According to r2SCAN+rVV10, the etch step (*O)3SiCl + HCl(g) + H2O(g) → (*O)2SiCl2 + *OH + H2O(g) (HCl breaking the Si-O back bond, with H2O as the proton's relay) on α-cristobalite SiO2(101) with 4.9 single silanols per nm² (1.63 nm² cell) (remark: this method missed its lab check on barriers; a higher saddle may lie on the way; a lower path may exist) has a transition-state energy (relative to the separated reactants) of 0.82 eV and a reverse barrier (from the adsorbed products) of 0.35 eV.
According to r2SCAN, F on O's site next to Ti on Hf's site in monoclinic HfO2 (space group P21/c) (on the O site with 3 Hf neighbours at a mean 2.08 Å, net spin 1 μB at charge 0 and 2 μB at charge -1) (remark: from an extrapolated curve; such barriers missed their lab check, and real ones can be far lower) has a classical capture barrier from the configuration-coordinate curves (electron capture at charge 0) of 0.02 eV and a Marcus capture barrier (electron capture at charge 0) of 0.02 eV.